| crystal | space group | case | theory | volume per atom [Å³/atom] |
|---|---|---|---|---|
| SiSn | P-6m2 | at 1 GPa | DFT (r2SCAN) | 26.7 |